Computed values

Task: estimate the r²SCAN+D4 result for α-TiNBr (Pmmn).
Answer: formation energy from the elements -1.7 eV atom⁻¹

Task: estimate the r2SCAN result for TlZnF$_{3}$ (P6$_{3}$/mmc).
Answer: formation energy from the elements -2.3 eV atom⁻¹

Q: What does PBEsol give for Hf$_{2}$Nb$_{2}$C$_{3}$ (C2/m)?
A: The formation energy from the elements is -0.8 eV atom⁻¹.

Task: estimate the r2SCAN result for Hf2TcIr (Fm-3m).
Answer: formation energy from the elements -0.9 eV atom⁻¹

Q: What does r²SCAN0 give for Ga$_{7}$Rh$_{8}$TiF$_{48}$ (R-3)?
A: The formation energy from the elements is -2.6 eV atom⁻¹.

Task: estimate the r²SCAN+rVV10 result for ScTi$_{2}$Sn (Cmcm).
Answer: formation energy from the elements -0.5 eV atom⁻¹

Task: estimate the r²SCAN+rVV10 result for La$_{4}$N$_{2}$Se$_{3}$ (C2/c).
Answer: formation energy from the elements -2.2 eV atom⁻¹

Q: What does r2SCAN give for Li$_{6}$Nb$_{2}$O$_{7}$ (P-1)?
A: The formation energy from the elements is -2.4 eV atom⁻¹.

Task: estimate the r²SCAN+U+rVV10 result for YMoO3 (Pnma).
Answer: formation energy from the elements -3.0 eV atom⁻¹

Task: estimate the r2SCAN result for Zr$_{2}$Zn$_{3}$Ga (Fmmm).
Answer: formation energy from the elements -0.5 eV atom⁻¹

Task: estimate the r2SCAN result for Ba3Sc2WO9 (P-3m1).
Answer: formation energy from the elements -3.3 eV atom⁻¹

Q: What does r²SCAN+U give for In2V2O7 (Fd-3m)?
A: The formation energy from the elements is -2.2 eV atom⁻¹.